compound  symmetry  system  method  remark  defect formation energy [eV]
VAl12  Im-3  neutral Al interstitial (Al_i), 52-atom cell, Al-rich  LAK  doubtful: it includes the strain energy of another functional's geometry  1.7
LiTiIrSi  F-43m  neutral Li-site vacancy (V_Li), 64-atom cell, from the pure elements  r2SCAN+rVV10  -  1.1
Pt2S2SeTe  Cm  neutral Se-site vacancy (V_Se) (site 1 of 2), 36-atom cell, from the pure elements  MACE-MPA-0 (machine-learned potential)  doubtful: it includes the strain energy of another functional's geometry  1.4
ZrTa2AlC2  P63/mmc  neutral Al-site vacancy (V_Al), 48-atom cell, from the pure elements  r²SCAN  -  3.4
Hf6ZrNbN8  Cm  neutral Zr on the Hf site (Zr_Hf) (site 2 of 6), 48-atom cell, from the pure elements  PET-OMat-S (machine-learned potential)  -  -0.1
LaPdMnGe2  I-4m2  neutral Mn-site vacancy (V_Mn), 25-atom cell, from the pure elements  MACE-MPA-0 (machine-learned potential)  -  0.6
Ru6ZnSi5  C2/m  neutral Si vacancy (site 2 of 3), 24-atom cell, from the pure elements  GGA-PBEsol  -  3.1
Cd3Zn3S2Se4  P3m1  neutral S-site vacancy (V_S) (next to 4 Cd), 48-atom cell, from the pure elements  LDA  doubtful: it includes the strain energy of another functional's geometry  3.2
ordered PtSe1.8Te0.2  P3m1  neutral Se on the Pt site (Se_Pt) (site 3 of 5), 60-atom cell, from the pure elements  rev-vdW-DF2  doubtful: it includes the strain energy of another functional's geometry  1.5
CsRbCdHgSb2  P3m1  neutral Cd-site vacancy (V_Cd), 24-atom cell, from the pure elements  r2SCAN+D3(BJ)-ATM  doubtful: it includes the strain energy of another functional's geometry  1.7
TiTaNbC3  P3m1  neutral C-site vacancy (V_C) (site 3 of 6), 48-atom cell, from the pure elements  GGA-PBEsol  -  0.8
IrNiSi  P4/nmm  neutral Si on the Ni site (Si_Ni), 24-atom cell, from the pure elements  MS-B86bl  doubtful: it includes the strain energy of another functional's geometry  0.0
Sc5PtPd2  Fmmm  neutral Pd-site vacancy (V_Pd), 32-atom cell, from the pure elements  r2SCAN+D3(BJ)  -  2.0
Ni6In2BiSb  P-6m2  neutral Ni-site vacancy (V_Ni) (next to 2 In, 6 Ni and 3 Sb), 30-atom cell, from the pure elements  GGA-PBEsol  -  -0.1
In6Al2N5P3  Cm  neutral In vacancy (site 6 of 6), 32-atom cell, from the pure elements  LDA  doubtful: it includes the strain energy of another functional's geometry  5.6
FeIr4ZnGa2  P4/mmm  neutral N at an interstitial site (N_i), 32-atom cell, from the pure elements  r2SCAN+rVV10  doubtful: it includes the strain energy of another functional's geometry  3.4
CdSnZn2O4  Pm  neutral Zn on the Sn site (Zn_Sn), 32-atom cell, from the pure elements  HSE06+D3(BJ)  doubtful: it includes the strain energy of another functional's geometry  0.8
SrCaPt  F-43m  neutral Ca vacancy, 48-atom cell, from the pure elements  MACE-MPA-0 (machine-learned potential)  -  0.5
TiMn2S6  -  neutral S vacancy (next to 3 Mn) in a sheet, 27-atom cell, from the pure elements  MACE-MPA-0 (machine-learned potential)  -  1.0
CaPt3Cu2  P6/mmm  neutral Cu-site vacancy (V_Cu), 36-atom cell, from the pure elements  GGA-PBEsol  -  1.1
LaInO  P4/nmm  neutral In on the La site (In_La), 24-atom cell, from the pure elements  AM05  doubtful: it includes the strain energy of another functional's geometry  4.2
Au5Ag2Cu  C2/m  neutral Cu interstitial (Cu_i), 32-atom cell, from the pure elements  r²SCAN  -  1.7
SrTe2  Pnma  neutral Te-site vacancy (V_Te) (7-fold site), 24-atom cell, Sr-rich  LDA  doubtful: it includes the strain energy of another functional's geometry  -0.1
K2Li2PbO4  C2/m  neutral F at an interstitial site (F_i), 27-atom cell, from the pure elements  HSE  doubtful: it includes the strain energy of another functional's geometry  -0.5